[DFT-HSE06] WMnPbO6 (space group P312), parallel spins: theoretical E_gap = 2.0 eV
[PBEsol0] MoCa2O5 (space group C2): theoretical E_gap = 5.3 eV
[PBEsol+DMFT] K2CuC2O6 (space group Fdd2), at 9 GPa: theoretical E_gap = 3.5 eV
[MS2] HfSe2 (space group Pa-3): theoretical E_gap = 0.2 eV [observed: HfSe2 (phase not stated): band gap 1.13 eV (indirect, bulk)]